1. Pd3Ag4 intermetallic [#71]: r2SCAN magnetic moment per atom 0.00 μB/atom
2. Sc5Ge3 [P63/mcm]: r²SCAN+rVV10 density 4.61 g/cm3, E_hull (compound itself excluded from the hull) -103 meV atom⁻¹, cohesive energy (E_coh) 5.10 eV per atom, density of states at the Fermi level 0.54 per eV per atom
3. HfZrZn2 [Fm-3m]: r2SCAN density 9.24 g/cm3, E_hull (compound itself excluded from the hull) 19 meV atom⁻¹, cohesive energy (E_coh) 4.03 eV per atom, density of states at the Fermi level 0.18 per eV per atom
4. Ca7MnSn4Se16 [C2/m]: HSEsol E_form -1.33 eV per atom